{"formula": "orthorhombic CaGaGe", "sg": "Imm2", "xc": "r²SCAN", "unscreened plasma energy of free electrons [eV]": 3.04, "least unscreened plasma energy over polarisations [eV]": 2.23, "lowest plasmon [eV]": 13.56, "sunlight absorbed by an opaque piece [%]": 51, "daylight through a 10 nm film [%]": 28, "width of hyperbolic range [eV]": 0.00}
{"formula": "rhombohedral Zr3Cr2Mn7", "sg": "R-3m", "xc": "r²SCAN", "states at the Fermi level per eV per atom of its element (Zr 4d)": 0.80, "states at the Fermi level per eV per atom of its element (Cr 3d)": 0.58, "states at the Fermi level per eV per atom of its element (Mn 3d)": 0.53}
{"formula": "monoclinic WNi2Rh6", "sg": "C2/m", "xc": "r²SCAN", "states at Fermi level with spin-orbit coupling [per eV per atom]": 1.01, "cohesive energy with spin-orbit coupling [eV/atom]": 5.45}
{"formula": "Sc4ZrIn5", "sg": "P4/mmm", "xc": "r²SCAN", "mean Bader charge (Sc) [e]": 1.25, "mean Bader charge (Zr) [e]": 0.87, "mean Bader charge (In) [e]": -1.17}
{"formula": "triclinic C26H32N8O6S2", "sg": "P-1", "xc": "r2SCAN+rVV10", "mean electron mass [electron masses]": 19.00}
{"formula": "triclinic RhSi4P4", "sg": "P1", "xc": "r²SCAN", "plasma frequency [eV]": 3.01, "rms Fermi velocity [×10⁵ m/s]": 3.89, "resistivity times mean free path [×10⁻¹⁶ Ω m²]": 22.9, "lowest plasma frequency [eV]": 2.43, "highest plasma frequency [eV]": 3.50, "resistivity times mean free path along best axis [×10⁻¹⁶ Ω m²]": 18.2}
{"formula": "CsLaHgI6", "sg": "C2", "xc": "r2SCAN+rVV10", "energy of formation [eV per atom]": -1.22}
{"formula": "ilmenite-type NaMnCl3", "xc": "r2SCAN+U", "electron density of states mass [m_e]": 15, "effective density of conduction states at 300 K [per cm³]": 1.5e+21, "distance to the next conduction band of its spin [eV]": 0.00, "hole mass [m_e]": 7.0, "hole density of states mass [m_e]": 9.6, "effective density of valence states at 300 K [per cm³]": 7.4e+20}